[optB88-vdW on rev-vdW-DF2 geometries] bare rutile TiO2(110), ordered monolayer of the thiol C12H26S (R-SH → RS* + H*, R = dodecyl, H* on a surface anion), 5.23 molecules per nm², 2 per cell (remark: this kind of calculation missed its lab check; sensitive to the slab's thickness; such changes were mostly too negative; not every molecule is bonded to the surface; protons moved, so the layer isn't quite the equation's product): change in work function after coating, taken as the vacuum-level step with band bending neglected = -0.90 eV
[r2SCAN+rVV10 on rev-vdW-DF2 geometries] bare Cu₂O(111) surface, ordered monolayer of the carboxylic acid C11H5F17O2 (R-COOH → RCOO* + H*, R = 1H,1H,2H,2H-perfluorodecyl, H* on a surface anion), 2.15 molecules per nm², 2 per cell (remark: this kind of calculation missed its lab check; such changes were mostly too negative; a non-stoichiometric surface may be more stable; protons moved, so the layer isn't quite the equation's product; includes a rearrangement of the surface): change in work function after coating, taken as the vacuum-level step with band bending neglected = 0.01 eV
[r2SCAN+rVV10 on rev-vdW-DF2 geometries] bare Cu(111) surface, ordered monolayer of the carboxylic acid C11H5F17O2 (R-COOH → RCOO* + ½ H2, R = 1H,1H,2H,2H-perfluorodecyl), 3.04 molecules per nm², 1 per cell (remark: this kind of calculation missed its lab check; such changes were mostly too negative): work-function modification Δϕ due to the coating = 0.83 eV
[r2SCAN+rVV10 on rev-vdW-DF2 geometries] bare Mo(110) surface, ordered monolayer of the phosphonic acid C10H6F17O3P (R-PO(OH)2 → RPO3H* + ½ H2, R = 1H,1H,2H,2H-perfluorodecyl), 3.58 molecules per nm², 1 per cell (remark: this kind of calculation missed its lab check; such changes were mostly too negative): work-function modification Δϕ due to the coating = -0.40 eV
[rev-vdW-DF2] bare monoclinic HfO2(001), ordered monolayer of the thiol C12H26S (R-SH → RS* + H*, R = dodecyl, H* on a surface anion), 3.79 molecules per nm², 1 per cell (remark: this kind of calculation missed its lab check; such changes were mostly too negative): change in work function after coating, taken as the vacuum-level step with band bending neglected = -1.23 eV
[r2SCAN+rVV10 on rev-vdW-DF2 geometries] clean alpha-Al₂O₃ (0001), ordered monolayer of the amine C18H39N (R-NH2 → RNH2*, R = octadecyl), 3.41 molecules per nm², 2 per cell (remark: this kind of calculation missed its lab check; such changes were mostly too negative): change in work function after coating, taken as the vacuum-level step with band bending neglected = -2.06 eV
[r2SCAN+rVV10 on rev-vdW-DF2 geometries] bare Co(0001) surface, ordered monolayer of the thiol C2H6S (R-SH → RS* + ½ H2, R = ethyl), 4.76 molecules per nm², 1 per cell (remark: this kind of calculation missed its lab check; such changes were mostly too negative): work-function modification Δϕ due to the coating = -2.12 eV
[rev-vdW-DF2] bare TiN(100) surface, ordered monolayer of the phosphonic acid C2H7O3P (R-PO(OH)2 → RPO3H* + ½ H2, R = ethyl), 3.74 molecules per nm², 1 per cell (remark: this kind of calculation missed its lab check; such changes were mostly too negative): work-function modification Δϕ due to the coating = 0.34 eV
[rev-vdW-DF2] unmodified WO₃(001) in the monoclinic phase, ordered monolayer of the thiol C12H26S (R-SH → RS* + H*, R = dodecyl, H* on a surface anion), 1.84 molecules per nm², 1 per cell (remark: this kind of calculation missed its lab check; such changes were mostly too negative; protons moved, so the layer isn't quite the equation's product): change in work function after coating, taken as the vacuum-level step with band bending neglected = -1.21 eV
[r2SCAN+rVV10 on rev-vdW-DF2 geometries] bare Ru(0001) surface, ordered monolayer of the alkyne C8H6 (R-C≡CH → RCC* + ½ H2, R = phenyl), 3.17 molecules per nm², 1 per cell (remark: this kind of calculation missed its lab check; such changes were mostly too negative): work-function modification Δϕ due to the coating = -1.15 eV
[rev-vdW-DF2] bare wurtzite ZnO(10-10), ordered monolayer of the phosphonic acid C4H11O3P (R-PO(OH)2 → RPO3H* + H*, R = butyl, H* on a surface anion), 3.98 molecules per nm², 2 per cell (remark: this kind of calculation missed its lab check; such changes were mostly too negative; a proton has passed between the heads, so the equation gives their average form): change in work function after coating, taken as the vacuum-level step with band bending neglected = -0.30 eV
[rev-vdW-DF2] bare W(110) surface, ordered monolayer of the carboxylic acid C19H38O2 (R-COOH → RCOO* + ½ H2, R = octadecyl), 4.04 molecules per nm², 2 per cell (remark: this kind of calculation missed its lab check; such changes were mostly too negative): work-function modification Δϕ due to the coating = -2.00 eV
[BEEF-vdW on rev-vdW-DF2 geometries] bare Ta(110) surface, ordered monolayer of the phosphonic acid C12H27O3P (R-PO(OH)2 → RPO3H* + ½ H2, R = dodecyl), 3.72 molecules per nm², 2 per cell (remark: this kind of calculation missed its lab check; such changes were mostly too negative): work-function modification Δϕ due to the coating = -2.65 eV
[r2SCAN+rVV10 on rev-vdW-DF2 geometries] bare Au(111), ordered monolayer of the alkyne C10H18 (R-C≡CH → RCC* + ½ H2, R = octyl), 5.49 molecules per nm², 2 per cell (remark: this kind of calculation missed its lab check; such changes were mostly too negative; without the herringbone reconstruction): work-function modification Δϕ due to the coating = -2.24 eV